At the r2SCAN level, a film of ScSi on Si(001) shows a specific interface energy γ$_{i}$ of 1.07 J m⁻².

According to r2SCAN, ZrTa$_{2}$B$_{6}$ [P6/mmm, no. 191] has a K$_{0}$ of 289 GPa.

At the r2SCAN with HSE06 band edges level, a film of La$_{5}$Si$_{3}$ on Si(001) shows a Φ$_{Bn}$ of 0.244 eV and a Φ$_{Bp}$ of 0.875 eV.

According to r2SCAN+rVV10 with HSE06 band edges, BaSnO$_{3}$(100) (Pm$\bar{3}$m) covered by NaBr(100) (Fm$\bar{3}$m) has a valence band discontinuity ΔE$_{v}$ (positive if higher in NaBr) of 0.715 eV and a conduction band discontinuity ΔE$_{c}$ (positive if higher in NaBr) of 3.47 eV.